an extra O atom in amorphous W64B20N16, in one cell, at the highest saddle of the easiest endless path, with nearby atoms W 1.93, W 1.98, W 2.10 Å away by r²SCAN (remark: a learned potential made the glass) => Bader charge of O -1.16 e, rough partial volume of O 10.6 Å³, largest displacement of a host atom (one of N) 0.56 Å
silanol-terminated SiO2 (α-cristobalite, (101) face) with 4.9 single ≡Si–OH sites per nm², O atom (in C9H17N2O3Zr; bonded to O and C; accepting an H bond from O) of the adsorbed product of the step O-Zr(C5H5)(NMe2)2* + O3 → O-Zr(C5H5)(NMe2)(NMeCH2-OOOH)* (earlier: ZrCp(NMe2)3 binds at O-H and loses NMe2 as HNMe2), coverage 0.61 × 10¹⁴ cm⁻² by r2SCAN on r2SCAN+rVV10 geometries (remark: the product may have lower forms; less sure, as electrons probably drifted into a level that the hole pulls down) => Bader charge of O (with the core hole, counting its charge) -0.32 e, adsorbate's gain of Bader electrons with the core hole (which overstates the charge transfer) 0.10
clean (101)-oriented anatase-type TiO2 surface, surface O atom (bonded to 2 Ti, and to Ga of the adsorbate; level with the adsorbate-free surface's top heavy atom) beside intact adsorbed GaEt3, coverage 0.86 × 10¹⁴ cm⁻² by r2SCAN on r2SCAN+rVV10 geometries => Bader charge of O (ground state) -1.14 e, Bader charge of O (with the core hole, counting its charge) -0.74 e
monoclinic ZrO2 [P21/c], N on O's site next to Ti on Zr's site, charge +3, on the O site with 3 Zr at 2.05 to 2.16 Å, atom: O with 1 N at 1.46 Å, 1 Ti at 1.98 Å and 2 Zr at 2.43 to 2.75 Å, 1.5 Å from the defect by r²SCAN => Bader charge of O (ground state) -0.84 e, change in the Bader charge of O (from the perfect crystal) 0.46 e
hydroxylated bixbyite Y2O3(111) surface with 3.1 bridging OH groups per nm², O atom (in C5H7O2; bonded to C, and to 2 Y of the surface) of reacted acetylacetone (enol) (split into C5H7O2 (on Y) and H (on O)), coverage 0.52 × 10¹⁴ cm⁻² by r2SCAN on r2SCAN+rVV10 geometries (remark: other products may be lower) => Bader charge of O (ground state) -1.27 e, Bader charge of O (with the core hole, counting its charge) -0.75 e, adsorbate's gain of Bader electrons with the core hole (which overstates the charge transfer) 0.14
hydroxylated monoclinic HfO2 (001) facet with 7.6 μ-OH groups per nm², surface O atom (bonded to O and 3 Hf; 3.4 Å below the adsorbate-free surface's top heavy atom) beside reacted F2 (split into 2 × F (on Hf)), coverage 0.95 × 10¹⁴ cm⁻² by r2SCAN on r2SCAN+rVV10 geometries (remark: other products may be lower; less sure, as electrons probably drifted into a level that the hole pulls down) => Bader charge of O (with the core hole, counting its charge) -0.47 e
sapphire (aluminum oxide), defect pair of substitutional germanium on the aluminum site and substitutional calcium on the aluminum site (Ge_Al–Ca_Al), charge 0, atom: O with 2 Al at 1.84 to 1.89 Å, 1 Ge at 1.92 Å and 1 Ca at 2.33 Å, 1.9 Å from the defect by r²SCAN => Bader charge of O (ground state) -1.53 e, change in the Bader charge of O (from the perfect crystal) 0.15 e
OH/H-terminated Si(100)-(2×1) (one of each per dimer, all OH on the same side of the dimer row), surface O atom (bonded to H and Si, and to B of the adsorbate; donating an H bond to O; level with the adsorbate-free surface's top heavy atom) beside intact adsorbed BMe3, coverage 0.85 × 10¹⁴ cm⁻² by r2SCAN on r2SCAN+rVV10 geometries (remark: the surface is metastable, as it has a lower form) => Bader charge of O (ground state) -1.50 e, Bader charge of O (with the core hole, counting its charge) -0.92 e